DFT results

* Ca2TiMnO6 in P4/mmm: AM05 (remark: not the ground state; doubtful) density of states within about 0.2 eV of the Fermi energy 0.088 states/eV per atom, spin polarization P close to the Fermi level 92.93 %
* Pd4InBi in No. 187: SCAN density of states within about 0.2 eV of the Fermi energy 0.498 states/eV per atom
* γ-Nb4N3, (001) biaxial strain, ε = +2%: PBEsol density of states within about 0.2 eV of the Fermi energy 0.421 states/eV per atom, strain energy 18.83 meV/atom, avg. in-plane stress (+ = tension) 12.67 GPa
* AgCuAl2 in No. 99: LDA density of states within about 0.2 eV of the Fermi energy 0.371 states/eV per atom
* FePt2Pd in No. 47: PBEsol density of states within about 0.2 eV of the Fermi energy 0.954 states/eV per atom, mean Fermi velocity ⟨vF⟩ 3.648 10⁵ m/s, spin polarization P close to the Fermi level -3.75 %, largest atomic spin magnetic moment 3.037 Bohr magnetons
* VTiCN in No. 160, +2.4% axial strain along [0001] at fixed cross-section: PBE density of states within about 0.2 eV of the Fermi energy 0.436 states/eV per atom, mean Fermi velocity ⟨vF⟩ 4.040 10⁵ m/s
* ZrSi3 in No. 139, in the ZrGa3 lattice: LDA density of states within about 0.2 eV of the Fermi energy 0.537 states/eV per atom, mean Fermi velocity ⟨vF⟩ 5.258 10⁵ m/s
* TaCuAl2 in No. 139, [100], [001] shear strain component = +3.38%: optB86b-vdW density of states within about 0.2 eV of the Fermi energy 1.113 states/eV per atom, mean Fermi velocity ⟨vF⟩ 2.694 10⁵ m/s, strain energy 3.812 meV/atom, shear stress τ 2.319 GPa
* In3PSb2 in No. 139: LDA density of states within about 0.2 eV of the Fermi energy 0.562 states/eV per atom
* ordered Zr0.5Ti0.5N in No. 166: LAK density of states within about 0.2 eV of the Fermi energy 0.377 states/eV per atom
* PdNi3Si4 in Pm, +1.5% biaxial strain in the (001) plane: r2SCAN density of states within about 0.2 eV of the Fermi energy 0.242 states/eV per atom
* WVN2 in P-3m1: PBEsol density of states within about 0.2 eV of the Fermi energy 0.498 states/eV per atom, mean Fermi velocity ⟨vF⟩ 4.905 10⁵ m/s
* CuZnGe2O6 in No. 146: PBE+U (remark: doubtful) density of states within about 0.2 eV of the Fermi energy 0.440 states/eV per atom, largest atomic spin magnetic moment 0.594 Bohr magnetons
* cubic LuCu5: LDA density of states within about 0.2 eV of the Fermi energy 0.539 states/eV per atom
* RuPd2Ni3Si3 in No. 38, (001) biaxial strain, ε = +1.5%: r2SCAN density of states within about 0.2 eV of the Fermi energy 0.468 states/eV per atom
* RbSbRu2O6 in No. 123: optB86b-vdW density of states within about 0.2 eV of the Fermi energy 0.463 states/eV per atom
* Au7Cu3 in No. 5, (100) biaxial strain, ε = -3%: PBE+D3(BJ) (remark: doubtful: the k-mesh, or the interpolation on it, may be too coarse) density of states within about 0.2 eV of the Fermi energy 0.287 states/eV per atom
* LiAuCu in No. 74: PBE density of states within about 0.2 eV of the Fermi energy 0.297 states/eV per atom
* La3ScC in No. 221: LAK density of states within about 0.2 eV of the Fermi energy 1.315 states/eV per atom
* ordered Cd0.25Zn0.75 in No. 25: PBEsol density of states within about 0.2 eV of the Fermi energy 0.269 states/eV per atom, mean Fermi velocity ⟨vF⟩ 11.01 10⁵ m/s
* ScSn3Ge4 in No. 221: PBE (remark: doubtful) density of states within about 0.2 eV of the Fermi energy 0.636 states/eV per atom
* Zr3MoC4 in No. 12, +4.5% axial strain along [001] at fixed cross-section: PBEsol density of states within about 0.2 eV of the Fermi energy 0.372 states/eV per atom, strain energy 34.13 meV/atom, uniaxial stress σ (positive in tension) 19.56 GPa
* WMoB in No. 156: PBEsol density of states within about 0.2 eV of the Fermi energy 0.403 states/eV per atom, mean Fermi velocity ⟨vF⟩ 5.779 10⁵ m/s
* GeSi4C in No. 44, +2% uniaxial strain parallel to [001]: PW91 density of states within about 0.2 eV of the Fermi energy 0.055 states/eV per atom
* GaAlNSb in No. 156: LDA density of states within about 0.2 eV of the Fermi energy 0.359 states/eV per atom
* TiSi2-type titanium digermanide: PBEsol density of states within about 0.2 eV of the Fermi energy 0.373 states/eV per atom
* Ca2TiNbO6 in No. 123: PW91 (remark: doubtful: the k-mesh, or the interpolation on it, may be too coarse) density of states within about 0.2 eV of the Fermi energy 0.191 states/eV per atom
* tetragonal tungsten disilicide in No. 139: optB88-vdW density of states within about 0.2 eV of the Fermi energy 0.085 states/eV per atom
* W2SnS5Se, ultrathin sheet: LDA density of states within about 0.2 eV of the Fermi energy 0.233 states/eV per atom
* gamma'-MoC in P63/mmc: LDA density of states within about 0.2 eV of the Fermi energy 0.348 states/eV per atom
* Ta2VC3 in No. 71, (100) biaxial strain, ε = -1.5%: rev-vdW-DF2 density of states within about 0.2 eV of the Fermi energy 0.405 states/eV per atom
* rhodium (Rh), P = 15 GPa: WC density of states within about 0.2 eV of the Fermi energy 1.207 states/eV per atom, mean Fermi velocity ⟨vF⟩ 6.501 10⁵ m/s